Simulation summary

Crystal & Space group & System & Theory & Remark & Result & measured \\
\hline
SnPt₆Sb & Fm3̄m & - & PET-OMat-S (machine-learned potential) & - & volume per atom 16.9 Å³ per atom & - \\
Pb₄SnS₂Te₃ & Cm & - & DFT (PBEsol) & - & average distance from the Pb site to its first coordination shell 3.134 Å & - \\
InAlTe2 & R-3m & - & DFT-LDA & - & volume per atom 26.2 Å³ per atom & - \\
Ti3Co & Immm & - & PET-OMat-S (machine-learned potential) & - & frequency of the lowest Γ-point optical mode (negative values denote imaginary frequencies) 132.5 cm^-1 & - \\
scandium orthoaluminate & P2₁/m & - & MACE-MPA-0 (machine-learned potential) & - & K0 141 GPa & ScAlO3 (orthorhombic perovskite, Pnma): bulk modulus = 232 GPa (298 K) \\
L12 Rh₃Ti & - & -3% uniaxial strain along [111] & PET-MAD-S 1.6 (machine-learned potential) & without LO-TO splitting & maximum zone-center phonon frequency (no LO-TO splitting) 249 cm^-1 & - \\
ordered Rb₂S₀.₅Se₀.₅ & P4/mmm & - & DFT (PBEsol) & - & volume per atom 39.7 Å³ per atom & - \\
In₂Cu₂ZrY & P6̄m2 & - & r2SCAN+SOC & - & volume per atom 20.4 Å³ per atom & - \\